Computed values

| compound | space group | case | theory | remark | result |
|---|---|---|---|---|---|
| MnAs2F12 | P-1 | sheet, 2 layers | rVV10 | - | electron affinity 6.6 eV |
| Pt4AgZn5 | P4/mmm | (110) surface, 8.0 Å film | DFT (PBEsol) | - | density of states within about 0.2 eV of the Fermi level 0.388 states/eV per atom |
| In4Se3S | Pm | - | HSE06+D3 | - | theoretical band gap 1.4 eV |
| Cu2CrS4 | - | Au substituting for Cu in a sheet, 1 in 8 | HISS | - | theoretical widest gap near the Fermi level 1.451 eV; theoretical gap between filled and empty levels 1.451 eV |
| (11-20) CuBa2LiP2 surface | P-6m2, hexagonal | 6.4 Å film | WC | - | ionization energy 2.4 eV |
| AsSe2 | C2/m | sheet, 3 layers | HSE06+D3 | - | cleavage energy 0.3 J/m2 |
| GaRu3 | P6_3/mmc, hexagonal | - | DFT (PBEsol) | doubtful: the cell is unstable against strain in DFT | shear modulus (Hill average) 26.03 GPa; Young's modulus (Hill average) 75.70 GPa; elastic constant C11 307.6 GPa; elastic constant C12 295.7 GPa; elastic constant C13 206.1 GPa; elastic constant C33 432.6 GPa |
| PdTe2O5 | C2/c, monoclinic | Se_Te, 1 in 8 | HSE06 hybrid DFT | - | substitution energy 0.6 eV |
| HgZnMg2Se4 | Cm, monoclinic | - | DFT (PBEsol) | doubtful | static dielectric constant 11 |
| (100) SnAg2BeTe4 surface | I-42m, tetragonal | 15.1 Å film | DFT (PBEsol) | - | ionization energy 4.8 eV |
| InZrSc | - | film, in (100) orientation,, about 8 Å thick, with Pb for the outermost In | DFT (PBEsol) | - | work function 3.3 eV |
| (100) BaSe2S surface | P-42_1m, tetragonal | 14.1 Å film | HSE06 hybrid DFT | - | ionization energy 5.6 eV |